At the DFT (LDA) level, a 2D sheet of rhombohedral CuScAsCl (R3m, #160) (2-layer) (remark: doubtful) shows a vacuum work function of 3.9 eV.
At the MACE-MPA-0 (machine-learned potential) level, HfMoN2 (P-6m2) (remark: doubtful: it relaxed to a cell whose proportions differ from the given one's by over 8%) shows a bulk modulus B of 209 GPa.
According to DFT-r2SCAN, rhombohedral GeSiCSn (11-20) (R3m, #160) (d_slab = 9.4 Å) has a N(E) within ~0.2 eV of EF of 0.181 states/eV per atom.
According to DFT-PBE, CoIr3C (P4/mmm) (remark: doubtful: the cell and its end members may not have kept one structure) has an E_mix (ref. Co4C and Ir4C, both Pm-3m) of -60.57 meV atom⁻¹.